Computed values

r²SCAN-D4//ωB97X-D3(BJ) run on gas-phase dissociative ionization e⁻ + BMe2(NH3) → BMe2 + NH3⁺ + 2 e⁻ (remark: not checked against measurements) finished: thermochemical threshold energy at 0 K = 10.78 eV
r²SCAN-D4//ωB97X-D3(BJ) run on the gas-phase dissociative electron attachment e⁻ + isoprene → CH3C(CH2)CHCH⁻ + H, parent molecule: 2-methyl-1,3-butadiene (remark: not checked against measurements) finished: thermochemical threshold energy at 0 K = 3.60 eV
r²SCAN-D4//ωB97X-D3(BJ) run on electron-impact ion-pair formation from gas-phase CH₂FCHF giving C₂H₃F⁺ and F⁻, parent molecule: 1,2-difluoroethyl radical (remark: not checked against measurements) finished: thermochemical threshold energy at 0 K = 8.89 eV
PBE0-D3(BJ)//ωB97X-D3(BJ) run on the gas-phase dissociative ionization e⁻ + HiPr-fmd → iPr-fmd⁺ (rearranged) + H + 2 e⁻, parent molecule: N,N'-diisopropylformamidine finished: thermochemical threshold energy at 0 K = 9.64 eV